Simulation summary

According to HSE06, orthorhombic BaSi2 has a lattice thermal conductivity along the most conductive direction at 300 K from the Boltzmann transport equation with HSE06 of 1.48 W m-1 K-1.